Calculated properties

1. MgSnO2(OH)2 [No. 12]: r2SCAN+rVV10 density 4.38 g/cm³, energy above competing phases 34 meV/atom, cohesive energy 4.56 eV/atom
2. CsRu2O6 [Fd-3m]: DFT (r2SCAN) density 5.53 g/cm³, energy above competing phases 2 meV/atom, cohesive energy 4.59 eV/atom, states at Fermi level 0.34 per eV per atom
3. TaC [P63/mmc]: DFT (r2SCAN) density 14.46 g/cm³, energy above competing phases 10 meV/atom, cohesive energy 8.46 eV/atom, states at Fermi level 0.17 per eV per atom; vs experiment: TaC (Fm-3m): density 14.48 g/cm³ (theoretical (fully dense)); TaC (NaCl type, Fm-3m): cohesive energy 8.46 eV per atom
4. TlCu3O2 [No. 166]: r2SCAN+U+rVV10 density 7.24 g/cm³
5. CsRbF2 [Pnma]: DFT (r2SCAN) density 4.36 g/cm³, energy above competing phases 21 meV/atom, cohesive energy 3.63 eV/atom
6. CsBaLa32As30 [No. 89]: DFT (r2SCAN) density 6.64 g/cm³, energy above competing phases 311 meV/atom, cohesive energy 4.77 eV/atom, states at Fermi level 0.43 per eV per atom
7. W9C4 [No. 155]: DFT (r2SCAN) density 17.06 g/cm³, energy above competing phases 119 meV/atom, cohesive energy 7.85 eV/atom, states at Fermi level 0.39 per eV per atom
8. Y4Th3OsGe2Si10 [Pm]: DFT (r2SCAN) density 6.76 g/cm³, energy above competing phases 49 meV/atom, cohesive energy 5.54 eV/atom, states at Fermi level 0.34 per eV per atom